Computed values

[harmonic transition-state theory on rev-vdW-DF2] splitting of chemisorbed HBr into bromine and hydrogen adatoms on Mo(110) pre-covered by bromine at 6.2 atoms/nm², surface cell area 1.12 nm² (remark: this method missed its lab check on clean surfaces' barriers; any barrier to entering the layer is left out; the saddle is mainly another motion than the bond's breaking): log10 of the reaction probability per collision from the gas (300 °C, if the layer doesn't block it) = 0.0
[harmonic transition-state theory on RPBE//rev-vdW-DF2] the reaction Ru(C6H6)(chd)* → Ru(cyclo[CCHCHCHCHCH])(chd)* + H* on Ru(0001) precovered with 3.8 NH per nm², 1.59 nm² cell, chd: 1,3-cyclohexadiene (remark: any barrier to entering the layer is left out; may be too fast, as any rise to the separated fragments isn't counted): log10 of the reaction probability per collision from the gas (300 °C, if the layer doesn't block it) = -15.5